Calculated properties

PW91 gives CaPbTe2 in P4/mmm, #123 (remark: doubtful: it includes the strain energy of another functional's geometry) an energy of mixing from CaTe and PbTe in the Fm-3m structure of 11.85 meV/atom.